Computed values

| Formula | Case | Theory | Remark | Adsorption energy E_ads before reaction (negative = exothermic) [eV] | net energy change from isolated reactants to isolated products [eV] | Reaction energy from separated reactants to adsorbed products [eV] | Desorption energy E_des of the volatile product [eV] |
|---|---|---|---|---|---|---|---|
| Si(100)-2×1 with the dangling bond of every dimer atom saturated by one I | etch step (*Si)2(*SiI)SiI + H2O(g) → (*Si)2(*SiI)Si(OH) + HI(g) (H2O replacing I), in-plane cell area of 1.18 nm² | HSE06-D3(BJ)//r2SCAN+rVV10 | not checked against measurements; includes the strain of a crowded layer | -0.17 | 0.24 | -0.16 | 0.40 |